formula; space group; experiment; theory; shear modulus of elasticity [GPa]; E [GPa]; Poisson's ratio ν; theoretical density [g/cc]; bulk modulus of elasticity [GPa]; universal anisotropy index A^U
Ta3V3Sb2; R32; -; DFT-r2SCAN; 88.1; 229; 0.30; 11.7; 190; 0.54
CuSe3O9; Cc; -; DFT-r2SCAN; 13.0; 30.2; 0.16; 3.65; 14.0; 1.6
orthorhombic Rh5WTi6; Cmmm; -; DFT-r2SCAN; 58.7; 161; 0.37; 9.18; 206; 0.37
cubic RhScSr2O6; Fm-3m; -; DFT-r2SCAN; 90.3; 229; 0.27; 5.50; 165; 0.21
monoclinic Sn3GaRh2Ca2; Cm; -; DFT-r2SCAN; 37.8; 96.9; 0.28; 6.91; 71.4; 0.87
tetragonal Co2Y2LaB2N3; I4/mmm; -; DFT-r2SCAN; 94.1; 240; 0.28; 6.51; 178; 0.11
Ba2CoSi2O7; P-421m; -; r2SCAN+U; 40.3; 106; 0.31; 4.53; 92.5; 0.06
Ag2InGaTe4; I-4; -; r2SCAN+rVV10; 15.3; 41.4; 0.35; 5.95; 46.8; 0.85
monoclinic Mo3Gd2O12; -; Mo3Gd2O12 (phase not stated): density = 4.6 g/cm³; DFT-r2SCAN; 29.4; 78.2; 0.33; 5.64; 74.8; 0.88
tetragonal Mg4ScY5; P4/mmm; -; DFT-r2SCAN; 25.0; 63.1; 0.26; 3.47; 44.2; 3.2
SrMnSi; P4/nmm; -; DFT-r2SCAN; 36.4; 86.7; 0.19; 4.03; 46.1; 0.73
monoclinic Ga3NiSc2; Cm; -; DFT-r2SCAN; 59.2; 149; 0.26; 5.94; 101; 0.20
monoclinic Fe2Cs7O8; P21/c; -; r2SCAN+U; 11.1; 29.2; 0.32; 4.87; 26.0; 0.51
Co2IrAl3; P4/mmm; -; DFT-r2SCAN; 135; 331; 0.23; 8.94; 205; 0.10
orthorhombic RuY3; Pnma; -; DFT-r2SCAN; 28.0; 72.9; 0.30; 5.69; 61.8; 0.21
cubic Cr4TaTi; F-43m; -; DFT-r2SCAN; 90.6; 241; 0.33; 9.00; 236; 0.07